Task: estimate the harmonic transition-state theory on rev-vdW-DF2 result for dissociation of adsorbed cyclo[CCH(O)CH2CH2CCHCH2CH2] into cyclo[CCH(O)CH2CH2CCHCHCH2]* and H* on Rh(100) (remark: this method missed its lab check on barriers; the path may rise further; only an estimate, as no saddle converged).
Answer: base-10 logarithm of the forward reaction rate constant in s⁻¹ at 200 °C 10.1, base-10 logarithm of the forward reaction rate constant in s⁻¹ at 300 °C 10.5, base-10 logarithm of the forward reaction rate constant in s⁻¹ at 400 °C 10.9 and log10 of the reverse reaction rate per site in s⁻¹ at unit coverages and 300 °C 4.4